Calculated properties

r2SCAN+U run on LaZnFeTiO6 (Pc) finished: ΔHf = -2.69 eV/atom
r2SCAN+rVV10 run on K3Li3MgBr8 (R-3m) finished: ΔHf = -1.80 eV/atom
r2SCAN run on Sr5(PO4)3Cl (P63/m) finished: ΔHf = -3.17 eV/atom
r2SCAN run on Ti3VC4 (I4/mmm, no. 139) finished: ΔHf = -0.87 eV/atom
r2SCAN+rVV10 run on C20H20Cl4I2N4 (P-1, no. 2) finished: ΔHf = -0.04 eV/atom
r2SCAN run on LaIrCuGe2 (I-4m2, no. 119) finished: ΔHf = -0.64 eV/atom
r2SCAN+rVV10 run on SeO2 (selenious anhydride) (P2_12_12_1, no. 19) finished: ΔHf = -0.73 eV/atom; vs measured: SeO2 (P42/mbc): formation enthalpy = -226 kJ/mol
r2SCAN run on Mn2Pd5Pt2 (P-1, no. 2) finished: ΔHf = -0.34 eV/atom
r2SCAN+rVV10 run on NaPbNpBr6 (P-31c, no. 163) finished: ΔHf = -1.56 eV/atom
r2SCAN run on CaMgF4 (Cmc21) finished: ΔHf = -3.98 eV/atom
r2SCAN run on K2EuF5 (Pnma, no. 62) finished: ΔHf = -3.52 eV/atom
r2SCAN run on NaMo3S3 (P63/m) finished: ΔHf = -0.86 eV/atom
r2SCAN run on CuAgSn (Immm, no. 71) finished: ΔHf = 0.12 eV/atom
r2SCAN run on Mg4PdBi (C2/c, no. 15) finished: ΔHf = -0.34 eV/atom
r2SCAN+rVV10 run on KTlReBr6 (P-31c, no. 163) finished: ΔHf = -0.86 eV/atom
r2SCAN+rVV10 run on Rb2TiPoSe2 (C2/m, no. 12) finished: ΔHf = -1.25 eV/atom
r2SCAN run on CaRh2As2 (I4/mmm, no. 139) finished: ΔHf = -0.84 eV/atom
r2SCAN run on K2TlLaF8 (P2/m, no. 10) finished: ΔHf = -3.19 eV/atom
r2SCAN+rVV10 run on Ba2HgSb2 (Cmc2_1, no. 36) finished: ΔHf = -1.02 eV/atom
r2SCAN run on Sc4NSe2S (P2/m) finished: ΔHf = -1.91 eV/atom
r2SCAN+rVV10 run on Mg3SnTe4 (I-42m, no. 121) finished: ΔHf = -0.72 eV/atom
r2SCAN run on Cu5Au2Al2 (C2/m, no. 12) finished: ΔHf = -0.14 eV/atom
r2SCAN run on Y3Pd2Zn9 (Immm, no. 71) finished: ΔHf = -0.51 eV/atom
r2SCAN run on LaMoMnSi2 (I-4m2, no. 119) finished: ΔHf = -0.53 eV/atom